First-principles data

Q: What does r²SCAN give for Co10NiPtAl4 in Imm2 (-4.5% uniaxial strain along [100], other dimensions held) (remark: doubtful: the cells may be in different spin or electronic states, so their differences needn't come from the stated change)?
A: The total magnetic moment per atom is 0.9 Bohr magnetons per atom.